DFT results

Task: estimate the r²SCAN result for trigonal V2O2(CN2) (space group P-3m1, no. 164).
Answer: magnetic moment 0.57 μB/atom

Q: What does r²SCAN give for monoclinic La3Ni (space group P2_1/m, no. 11)?
A: The magnetic moment is 0.08 μB/atom.

Task: estimate the r²SCAN result for tetragonal PaPdPN (space group P4/nmm, no. 129).
Answer: magnetic moment 0.00 μB/atom

Task: estimate the r²SCAN result for orthorhombic ScVFe (space group Imma, no. 74).
Answer: magnetic moment 0.03 μB/atom